We ran r2SCAN+rVV10 on the β-W (111)/Ge (111) interface and found that its shortest interatomic distance across the interface is 2.54 angstrom and its interface dipole potential is -0.50 eV. We ran r2SCAN with HSE06 band edges on crystalline ZrN on amorphous Al2O3 with 7 O/nm² between them (remark: a learned potential made the glass; doubtful) and found that its Schottky barrier height for holes is 3.406 eV.